First-principles data

1. orthorhombic Zr<sub>4</sub>FeN<sub>2</sub> (Cmcm, #63), no spin: HSE06 (remark: doubtful: it includes the strain energy of another functional's geometry) energy relative to the ferromagnetically initialized state 435.2 meV per Fe atom
2. tetragonal BaLa<sub>2</sub>FeS<sub>5</sub> (I4/mcm, #140), spins alternating (101) planes: vdW-DF (remark: doubtful: it includes the strain energy of another functional's geometry) energy relative to the ferromagnetically initialized state 113.2 meV per Fe atom
3. tetragonal Fe<sub>5</sub>Ga<sub>2</sub>Al (I4/mmm, #139), no spin: LDA (remark: doubtful: it includes the strain energy of another functional's geometry) energy relative to the ferromagnetically initialized state 76.73 meV per Fe atom
4. tetragonal Sr<sub>2</sub>Fe<sub>2</sub>OSe<sub>2</sub>F<sub>2</sub> (I4/mmm, #139), no spin: LDA (remark: doubtful: it includes the strain energy of another functional's geometry) energy relative to the ferromagnetically initialized state 437.6 meV per Fe atom